{"compound": "monoclinic SrB₂O₂S₂", "space_group": "C2/c, no. 15", "method": "r²SCAN", "total magnetic moment per atom [μB/atom]": 0.00}
{"compound": "hexagonal Ni₃Al₂GeSe₄", "space_group": "P6₃/mmc, no. 194", "method": "r²SCAN+rVV10", "total magnetic moment per atom [μB/atom]": 0.00}
{"compound": "trigonal Ca₃TeSeS", "space_group": "P3m1, no. 156", "method": "r²SCAN+rVV10", "ΔHf [eV per atom]": -2.21}
{"compound": "orthorhombic AgUO₂(BO₃)", "space_group": "Pbcm, no. 57", "method": "r²SCAN", "cell volume per atom [Å^3/atom]": 13.5}
{"compound": "MnW4(NO)(N3)23", "space_group": "P1", "method": "HSE06", "computed band gap [eV]": 1.16}
{"compound": "InGaSb2", "space_group": "I-42d", "system": "(101) surface", "method": "r²SCAN", "surface energy per unit area [J/m2]": 0.61}
{"compound": "monoclinic Sc₄TaC₄", "space_group": "C2/m, no. 12", "system": "dilute O solute", "method": "r²SCAN", "change in supercell volume on replacing one carbon atom with oxygen [Å³]": -4.0}
{"compound": "monoclinic La₂TiVO₆", "space_group": "P2₁/c, no. 14", "system": "(010) face", "method": "r²SCAN", "electron work function [eV]": 2.89}